compound	space group	case	theory	result
TiNbVN3	P3m1	biaxial ε∥ = -1.6%, (11-20) plane	DFT (PBE)	DOS near EF (about ±0.2 eV) 0.429 states/eV per atom; energy relative to the unstrained structure 11.18 meV/atom; mean biaxial stress (tension positive) -11.53 GPa
RuCo3Si8	C2/m	at 1.5 GPa	DFT (PBE)	atomic volume 13.3 Å³/atom